* Bi₈Sm₁₃Na₁₉O₄₀ (P1, #1): r2SCAN+rVV10, quasi-harmonic to first order mean linear thermal expansion at 300 K by r2SCAN 5.7 10⁻⁶/K, mean linear thermal expansion from 300 to 1000 K by r2SCAN 6.4 10⁻⁶/K, mean Grüneisen parameter at 300 K by r2SCAN 0.48, thermal pressure coefficient at 300 K by r2SCAN 1.15 MPa/K
* AgCuAl2S4 (I-4): r2SCAN, quasi-harmonic to first order mean linear thermal expansion at 300 K by r2SCAN 8.0 10⁻⁶/K, mean linear thermal expansion from 300 to 1000 K by r2SCAN 9.0 10⁻⁶/K, mean Grüneisen parameter at 300 K by r2SCAN 1.02, thermal pressure coefficient at 300 K by r2SCAN 1.86 MPa/K, thermal expansion along a at 300 K by r2SCAN 11.9 10⁻⁶/K, thermal expansion along b at 300 K by r2SCAN 11.9 10⁻⁶/K
* ScTiN2 (R-3m): r2SCAN, quasi-harmonic to first order mean linear thermal expansion at 300 K by r2SCAN 7.4 10⁻⁶/K, mean linear thermal expansion from 300 to 1000 K by r2SCAN 9.0 10⁻⁶/K, mean Grüneisen parameter at 300 K by r2SCAN 1.82, thermal pressure coefficient at 300 K by r2SCAN 5.45 MPa/K
* TaBO₄ (I4₁/amd, #141): r2SCAN, quasi-harmonic to first order mean linear thermal expansion at 300 K by r2SCAN 3.1 10⁻⁶/K, mean linear thermal expansion from 300 to 1000 K by r2SCAN 4.6 10⁻⁶/K, mean Grüneisen parameter at 300 K by r2SCAN 0.95, thermal pressure coefficient at 300 K by r2SCAN 2.63 MPa/K
* rock-salt ThC: r2SCAN, quasi-harmonic to first order mean linear thermal expansion at 300 K by r2SCAN 9.6 10⁻⁶/K, mean linear thermal expansion from 300 to 1000 K by r2SCAN 9.8 10⁻⁶/K, mean Grüneisen parameter at 300 K by r2SCAN 2.01, thermal pressure coefficient at 300 K by r2SCAN 3.95 MPa/K [observed: linear thermal expansion coefficient 6.48 10⁻⁶/K (rock salt)]
* KAsTeO₆ (P312, #149): r2SCAN+rVV10, quasi-harmonic to first order mean linear thermal expansion at 300 K by r2SCAN 11.0 10⁻⁶/K, mean Grüneisen parameter at 300 K by r2SCAN 0.80, thermal pressure coefficient at 300 K by r2SCAN 1.64 MPa/K, thermal expansion along a at 300 K by r2SCAN 4.2 10⁻⁶/K, thermal expansion along b at 300 K by r2SCAN 4.2 10⁻⁶/K, thermal expansion along c at 300 K by r2SCAN 24.5 10⁻⁶/K